Simulation summary

An O atom (neighbours Ga at 1.86 Å (which has 4 O), Ga at 1.91 Å (3 O), Ga at 1.92 Å (4 O); 3.04 Å from the defect) at an O vacancy (charge +1; the missing O was bonded to 1 Ga and 3 Zn; nearest metals Ga at 1.8 Å, Zn at 2.1 Å, Zn at 2.7 Å, Ga at 2.8 Å and Zn at 3.1 Å) in a-GaZnO (Ga:Zn = 1:1) was studied in LAK on r2SCAN geometries (remark: not checked against measurements; a learned potential made the glass; this form is never the stable one in HSE06), where its A_iso(¹⁷O) equals -68.6 MHz, its smallest-magnitude principal value of the ¹⁷O hyperfine tensor equals -60.9 MHz, its principal ¹⁷O hyperfine coupling constant of intermediate magnitude equals -61.0 MHz and its principal ¹⁷O HFCC (largest in magnitude) equals -84.0 MHz.
the Al-terminated θ-CuAl2(110) / CsCl-type RhAl(110) junction (sequence from the lowest layer up, 5:8 near-coincidence of surface cells, strains within 0.4%, 22° rotation between one crystal's close-packed rows and the next's) was studied in PBEsol (remark: the same calculation in r2SCAN missed its lab check; an idealized interface), where its work of adhesion W_ad of the CuAl2 (lower)/RhAl (upper) interface equals 2.51 J/m².
Within PBEsol, tetragonal (P42/nmc) ZrO2 with Y on 12.5% of the cation sites and compensating vacancies on 3.12% of the O sites (clamped to the polar phase's (111) plane at -2% biaxial strain, in its own lowest orientation, one quasi-random Zr28Y4O62 cell) (remark: not checked against measurements; the tetragonal cell is distorted, and is tetragonal only on average) is found to have a pseudocubic lattice parameter, shortest axis of 5.106 Å, an intermediate pseudocubic lattice parameter of 5.108 Å and a longest pseudocubic axis of 5.118 Å.
Tricarbonyl(2,3-dimethylbutadiene)ruthenium adsorbed on a full inhibitor layer of acetic acid (bound by AcOH → C2H3O2* + ½ H2; 5.6 per nm²), less one molecule per cell, on TiN(100) (clean surface) (1.78 nm² slab cell, gas phase at 10 Pa) was studied in transition-state theory on rev-vdW-DF2//r2SCAN+rVV10 (remark: not checked against measurements; with estimated vibrations), where its log10 θ_eq of the intact molecule at 250 °C, neglecting reactions equals -7.1.
Within DD-PBE0 on HSE06 geometries, substitutional platinum (PtSi) in c-elemental silicon (charge -1, spin 1/2, about C1 symmetry, nucleus: Pt with 4 Si at 2.31 to 2.34 Å, part of the defect and with the most spin) (remark: transition-metal guests' couplings missed their lab check; not the lowest state that a search found; the ground state is unsure; much of the isotropic part may be the PAW potential's error; the orbital term is left out, and may be large) is found to have an average of the three principal values of the ¹⁹⁵Pt hyperfine tensor of -216 MHz.
Manganese replacing lanthanum (MnLa) in hexagonal lanthanum(III) oxide (No. 164) (μ_tot(q = +3) = 1 μB, μ_tot(q = +2) = 2 μB) was studied in HSE06 (remark: the spin is unsure; may be a broken-symmetry spin state; the host also self-traps holes; such energies were too low in their lab check), where its vertical absorption energy for exciting a valence band electron to the defect at charge +3 equals 1.65 eV.
Within RPBE//rev-vdW-DF2, the reaction AlCl3F* → AlCl2F* + Cl* on Al-terminated RuAl(100) is found to have an E_a from the adsorbed reactant of 0.15 eV.
The reaction Si (second layer) + Ge (top layer) → Si (top layer) + Ge (second layer) (direct exchange between the top two layers; the two bonded atoms swap places directly, with no adatom or vacancy to help) on H-terminated Ge(001)-(2×1) (2.56 nm² surface cell) was studied in r2SCAN+rVV10, where its E_ZPE(TS) − E_ZPE(initial state) equals -0.06 eV and its ZPE correction to the reaction energy equals 0.01 eV.